Q: What does PET-OMAD-S (machine-learned potential) give for Rh3YC in Pm-3m?
A: The enthalpy of formation is -0.54 eV per atom.

Q: What does LDA give for shandite-type Sn2Ni3S2 in R-3m (remark: doubtful: it includes the strain energy of another functional's geometry)?
A: The enthalpy of formation is -0.50 eV per atom.

Task: estimate the WC result for anatase TiO2 in I41/amd.
Answer: enthalpy of formation -3.30 eV per atom
When it is measured, the formation enthalpy is -938.7 kJ/mol (anatase, 298 K).

Q: What does PBE give for Zn4Se3S in P-43m?
A: The enthalpy of formation is -0.73 eV per atom.

Task: estimate the r²SCAN result for Zr2NbCN2 in I4mm (remark: doubtful: it includes the strain energy of another functional's geometry).
Answer: enthalpy of formation -1.45 eV per atom

Q: What does PET-OMAD-S (machine-learned potential) give for GaAlN2 in R-3m?
A: The enthalpy of formation is -0.77 eV per atom.

Q: What does PET-OMAD-S (machine-learned potential) give for InCu2Hf in Fm-3m?
A: The enthalpy of formation is -0.20 eV per atom.

Task: estimate the LDA result for GaInScN3 in P3m1 (remark: doubtful: it includes the strain energy of another functional's geometry).
Answer: enthalpy of formation -1.05 eV per atom